{"formula": "YAu3Ga2 intermetallic", "sg": "#12", "xc": "r2SCAN meta-GGA", "worst-axis ρ0λ [×10⁻¹⁶ Ω m²]": 30.3}
{"formula": "BaPtOsO6 (barium platinum osmium oxide)", "sg": "#149", "xc": "r2SCAN meta-GGA", "V/N [Å³ per atom]": 15.3}